BaB2S4 (space group Cc, no. 9), T = 300 K | DFT (r2SCAN) | lattice thermal conductivity (a) 1.4 W/(m K) | lattice thermal conductivity (b) 0.81 W/(m K) | lattice thermal conductivity (c) 2.6 W/(m K)